Formula & Space group & Case & Theory & Remark & Result \\
\hline
Pt2Co3 & R-3m & - & DFT (r2SCAN) & - & formation energy from the elements -0.03 eV per atom \\
SrPbSn2O6 & R3 & uniaxial strain ∥ [0001]: +0.8% & DFT-PBEsol & without LO-TO splitting & highest-frequency Γ mode without LO–TO splitting 584 cm^-1 \\
CsSnBr3 & I4/mcm & - & PBEsol0 & without LO-TO splitting & highest-frequency Γ mode without LO–TO splitting 156 cm^-1 \\
Ca2AgAs & Fm-3m & - & hybrid DFT (HSE06) & doubtful: the k-points may have missed a band edge, or a crossing of bands & calculated lowest direct band-gap energy E_dir 0.289 eV \\
ordered Cd0.8Zn0.2Se0.4Te0.6 & R3m & - & Stillinger-Weber (force field) & - & lowest ω_opt(Γ) (< 0 if imaginary) 33.08 cm^-1 \\
Sc2NbVSi2 & P-4m2 & - & DFT (r2SCAN) & - & average volume per atom 17.6 Å^3/atom \\
ordered Sb2Se0.5Te2.5 & C2/m & - & SevenNet-0+D3(BJ) (machine-learned potential) & - & incompressibility 43 GPa \\
ZnP2 & P6_3/mmc & - & HISS+SOC & doubtful & electronic DOS in a window of about ±0.2 eV centered on the Fermi energy 0.293 states/eV per atom \\
AlSiS3 & P-31m & - & rVV10 & - & average volume per atom 20.0 Å^3/atom \\
ordered Cd0.25Hg0.5Zn0.25Te & I-4 & - & DFT (r2SCAN) & - & CBM effective mass 0.04 m0 \\
CaNi2GaSi & I4mm & - & hybrid DFT (HSE06) & - & elastic stiffness constant C33 121.8 GPa; elastic stiffness constant C44 41.49 GPa; Poisson's ratio (Hill) 0.320; longitudinal acoustic velocity (polycrystalline average) 5.104 km/s; vt (polycrystal) 2.624 km/s; ΘD (elastic) 346.1 K \\
Sn3PbSi & R3m & - & DFT (r2SCAN) & without LO-TO splitting & highest-frequency Γ mode without LO–TO splitting 321 cm^-1 \\
SrNi2Al9 & P6/mmm & - & DFT-PBEsol & - & ab-plane electron-phonon resistivity at 300 K 25.02 μΩ cm; c-axis electron-phonon resistivity at 300 K 15.40 μΩ cm; electron-phonon coupling constant λ 0.335; mean free path of electrons at 300 K 9.759 nm \\
Ta4Nb2MoW5 & I4mm & - & DFT-PBEsol & - & formation energy from the elements -0.10 eV per atom \\
RhCu2Al4 & Cmmm & - & DFT (LDA) & - & formation energy from the elements -0.48 eV per atom \\
Rh2CoNi & C2/m & - & DFT-PBEsol & - & Poisson's ratio (Hill) 0.272; longitudinal acoustic velocity (polycrystalline average) 6.197 km/s; vt (polycrystal) 3.469 km/s; ΘD (elastic) 499.1 K \\
K2Cd2STe2 & C2/m & - & r2SCAN+D4 & doubtful: it includes the strain energy of another functional's geometry & formation energy from the elements -0.97 eV per atom \\
NbTi3Si4 & Pm & - & HSEsol & - & electronic DOS in a window of about ±0.2 eV centered on the Fermi energy 0.361 states/eV per atom \\
ordered Cd0.5Hg0.25Zn0.25S0.75Se0.25 & Pm & - & MACE-MPA-0 (machine-learned potential) & - & average volume per atom 25.7 Å^3/atom \\
Na2HgSiS4 & I-42m & - & MS1 & - & orientationally averaged effective hole mass (harmonic average) 1.446 m0 \\
HfZr4S10 & C2/m & - & hybrid DFT (HSE06) & - & calculated lowest direct band-gap energy E_dir 1.817 eV \\
TiRh3 & P63/mmc & - & DFT (LDA) & doubtful: it includes the strain energy of another functional's geometry & formation energy from the elements -0.62 eV per atom \\
ScTiAl4 & F-43m & on the lattice of ScHfAl4 & DFT (r2SCAN) & - & calculated E_gap 0.00 eV \\
LiYSe2 & P3m1 & - & DD-r2SCANH & - & calculated lowest direct band-gap energy E_dir 4.262 eV \\